Calculated properties

cubic Ga7AlAs8 (F-43m), substitutional platinum on the gallium site (Pt_Ga), chemically ordered alloy, 4a site, 4 As neighbors, mean bond length 2.46 Å
functional: DD-RSH-CAM
dNN(Pt–As) at q = -2: 2.41 Å
displacement of Pt from the lattice site in charge state -2: 0.11 Å